a-InGaZnO4 model prepared by cooling at 270 K/ps, O atom (neighbours Ga at 1.88 Å (which has 4 O), Zn at 1.98 Å (3 O), Zn at 2.04 Å (4 O), In at 2.37 Å (5 O); 3.19 Å from the defect) at an O vacancy (charge +1; the missing O was bonded to 1 In and 2 Zn; nearest metals Zn at 1.9 Å, Zn at 2.0 Å, In at 2.7 Å, Ga at 3.6 Å and Zn at 3.6 Å) | DFT (r2SCAN) (remark: a learned potential made the glass; this form is never the stable one in HSE06) | site-projected s spin magnetisation (PAW sphere): 0.005 electrons | atomic p spin population (PAW sphere): 0.046 electrons